Computed values

## In4SbSe3 [I4/mmm], (100) surface, 11.8 Å film
r2SCAN-L results
near-Fermi-level density of states (DOS, window half-width ≈ 0.2 eV): 0.340 states/eV per atom